Calculated properties

DFT-PBEsol gives the (110) tetragonal TiTaMoAl surface in P4mm (9.2 Å thick film) a DOS near E_F (about ±0.2 eV) of 0.825 states/eV per atom.
WC predicts that the (100) tetragonal LaAu₂Ag₂ surface in I4/mmm (4.0 Å thick film) has a DOS near E_F (about ±0.2 eV) of 0.792 states/eV per atom.
hybrid DFT (HSE06) predicts that hexagonal Mg₄IrPtSi₂ in P6̄m2 has a DOS near E_F (about ±0.2 eV) of 0.125 states/eV per atom.
SCAN+rVV10 predicts that the (100) orthorhombic Ti₃AuAl₂ surface in Cmmm (7.8 Å thick film) has a DOS near E_F (about ±0.2 eV) of 0.997 states/eV per atom.
rev-vdW-DF2 gives the (110) tetragonal Y₅Ir₄In surface in P4/mmm (7.1 Å thick film) (remark: doubtful) a DOS near E_F (about ±0.2 eV) of 0.550 states/eV per atom.
hybrid DFT (HSE06) gives the (110) orthorhombic Ni₅As₂ surface in Ibam (10.3 Å thick film) a DOS near E_F (about ±0.2 eV) of 0.375 states/eV per atom.
DFT (r2SCAN) gives the (110) cubic VMnCoSi surface in F4̄3m (7.9 Å thick film) (remark: doubtful) a DOS near E_F (about ±0.2 eV) of 0.669 states/eV per atom, a spin polarization P close to the Fermi level of -36.37 % and a max. atomic spin moment m_s of 2.370 μ_B.
DFT-PBEsol predicts that the (001) surface of MgPd2 in Pnma (8.1 Å film) has a DOS near E_F (about ±0.2 eV) of 0.571 states/eV per atom.
vdW-DF-cx predicts that the (001) surface of ZrAg4 in Immm (7.3 Å film) has a DOS near E_F (about ±0.2 eV) of 0.473 states/eV per atom.
DFT (r2SCAN) predicts that Pd3CuZn in Cmcm (remark: doubtful) has a DOS near E_F (about ±0.2 eV) of 0.379 states/eV per atom.
DFT-PBEsol gives the (110) tetragonal Fe₂CoPtNi₂ surface in P4mm (3.6 Å thick film) a DOS near E_F (about ±0.2 eV) of 1.144 states/eV per atom, a spin polarization P close to the Fermi level of -57.42 % and a max. atomic spin moment m_s of 2.933 μ_B.
DFT (r2SCAN) gives the (101̄0) hexagonal PdNiGe surface in P6̄2m (16.1 Å thick film) a DOS near E_F (about ±0.2 eV) of 0.341 states/eV per atom.
DFT (r2SCAN) gives a film, in (110) orientation, of TaNbVW (≈11 Å thick, Nb → Mo substitution at the outermost Nb sites) a DOS near E_F (about ±0.2 eV) of 1.089 states/eV per atom.
DFT-PBEsol predicts that the (100) tetragonal LaCoIrGe₂ surface in I4̄m2 (8.2 Å thick film) has a DOS near E_F (about ±0.2 eV) of 0.656 states/eV per atom.
r2SCAN+SOC predicts that the (100) tetragonal YAuCuSi₂ surface in I4̄m2 (12.1 Å thick film) (remark: doubtful) has a DOS near E_F (about ±0.2 eV) of 0.311 states/eV per atom.
HISS gives a film, in (001) orientation, of HfTi₂Sb (~8 Å thick, indexed on the ordered crystal's axes, outermost Ti replaced by Nb) a DOS near E_F (about ±0.2 eV) of 0.663 states/eV per atom.
N12 gives the (100) surface of Y2Co2Zn in Immm (4.0 Å film) a DOS near E_F (about ±0.2 eV) of 0.889 states/eV per atom.
DFT (r2SCAN) predicts that a film, in (0001) orientation, of NbCo₃ (≈14 Å thick, Co → Rh substitution at the outermost Co sites) has a DOS near E_F (about ±0.2 eV) of 1.057 states/eV per atom.
hybrid DFT (HSE06) gives the (110) monoclinic Hf₅C₄N surface in C2/m (12.3 Å thick film) a DOS near E_F (about ±0.2 eV) of 0.194 states/eV per atom.
DFT-PBEsol gives the (0001) hexagonal EuHg₃ surface in P6₃/mmc (5.0 Å thick film) (remark: not the ground state) a DOS near E_F (about ±0.2 eV) of 0.846 states/eV per atom and a max. atomic spin moment m_s of 6.928 μ_B.
DFT (r2SCAN) predicts that the (100) monoclinic Zr₃Cr₂N₅ surface in C2/m (13.1 Å thick film) has a DOS near E_F (about ±0.2 eV) of 0.189 states/eV per atom, a spin polarization P close to the Fermi level of -53.67 % and a max. atomic spin moment m_s of 3.077 μ_B.
HISS gives Zr2BN in Cmcm a DOS near E_F (about ±0.2 eV) of 0.239 states/eV per atom.
DFT-PBEsol gives the (100) tetragonal Pd₅Cu₂Sb surface in I4/mmm (10.1 Å thick film) a DOS near E_F (about ±0.2 eV) of 0.476 states/eV per atom.
DFT (r2SCAN) predicts that the (112̄0) hexagonal Ba₂Au₂SnAs surface in P6̄m2 (9.2 Å thick film) has a DOS near E_F (about ±0.2 eV) of 0.603 states/eV per atom.